Calculated properties

crystal & space group & theory & result \\
\hline
PbTa3(PO4)6 & R3 & r2SCAN meta-GGA & electron DOS effective mass 4.6 m₀; conduction-band effective DOS at 300 K 2.5e+20 cm⁻³; ΔE to next CB (same spin) 1.86 eV; energy distance to the bottom of the conduction band of opposite spin 1.95 eV; hole effective mass 12 m₀; DOS effective mass m*$_{DOS}$ (holes) 7.3 m₀ \\
Ba$_{2}$SrB$_{6}$O$_{12}$ & R$\bar{3}$c & r2SCAN meta-GGA & electron DOS effective mass 0.58 m₀; conduction-band effective DOS at 300 K 1.1e+19 cm⁻³; energy difference between the first and second conduction bands 1.01 eV; hole effective mass 3.0 m₀; DOS effective mass m*$_{DOS}$ (holes) 8.8 m₀; effective valence band density of states (300 K) 6.6e+20 cm⁻³ \\
HgMn4Br8 & R-3m & r2SCAN+U+rVV10 & electron DOS effective mass 4.4 m₀; conduction-band effective DOS at 300 K 2.3e+20 cm⁻³; ΔE to next CB (same spin) 0.00 eV; energy distance to the bottom of the conduction band of opposite spin 0.61 eV; hole effective mass 1.4 m₀; DOS effective mass m*$_{DOS}$ (holes) 2.5 m₀ \\
Ba$_{3}$Sn$_{2}$P$_{4}$ & P2$_{1}$/c & r2SCAN+rVV10 & electron DOS effective mass 0.64 m₀; conduction-band effective DOS at 300 K 1.3e+19 cm⁻³; energy difference between the first and second conduction bands 0.07 eV; hole effective mass 2.0 m₀; DOS effective mass m*$_{DOS}$ (holes) 2.5 m₀; effective valence band density of states (300 K) 9.8e+19 cm⁻³ \\
CsK$_{3}$Cd$_{2}$Pb$_{2}$ & Pm & r2SCAN meta-GGA & electron DOS effective mass 0.56 m₀; conduction-band effective DOS at 300 K 1e+19 cm⁻³; energy difference between the first and second conduction bands 0.40 eV; hole effective mass 1.3 m₀; DOS effective mass m*$_{DOS}$ (holes) 2.3 m₀; effective valence band density of states (300 K) 8.5e+19 cm⁻³ \\
agmantinite (Ag$_{2}$MnSnS$_{4}$) & - & r2SCAN meta-GGA & electron DOS effective mass 0.25 m₀; conduction-band effective DOS at 300 K 3.2e+18 cm⁻³; ΔE to next CB (same spin) 0.71 eV; hole effective mass 1.8 m₀; DOS effective mass m*$_{DOS}$ (holes) 2.3 m₀; effective valence band density of states (300 K) 8.6e+19 cm⁻³ \\
silver(II) nitrate & C2/c & r2SCAN+rVV10 & electron DOS effective mass 3.3 m₀; conduction-band effective DOS at 300 K 1.5e+20 cm⁻³; ΔE to next CB (same spin) 0.05 eV; hole effective mass 1.6 m₀; DOS effective mass m*$_{DOS}$ (holes) 1.9 m₀; effective valence band density of states (300 K) 6.5e+19 cm⁻³ \\
C$_{14}$H$_{17}$NO$_{3}$S & P2$_{1}$ & r2SCAN+rVV10 & electron DOS effective mass 6.7 m₀; conduction-band effective DOS at 300 K 4.3e+20 cm⁻³; energy difference between the first and second conduction bands 0.00 eV; hole effective mass 17 m₀; DOS effective mass m*$_{DOS}$ (holes) 10 m₀; effective valence band density of states (300 K) 8e+20 cm⁻³ \\